| formula | space group | theory | net magnetic moment μ [Bohr magnetons per atom] |
|---|---|---|---|
| Ga₂CuTe₃I | Cm, No. 8 | r2SCAN+rVV10 | 0.00 |
| vacancy-ordered double perovskite cesium hafnium bromide | - | r2SCAN+rVV10 | 0.00 |
| Ca₂AsBr | R-3m, No. 166 | r2SCAN+rVV10 | 0.00 |
| BiSr₂Cl | R-3m, No. 166 | r2SCAN+rVV10 | 0.00 |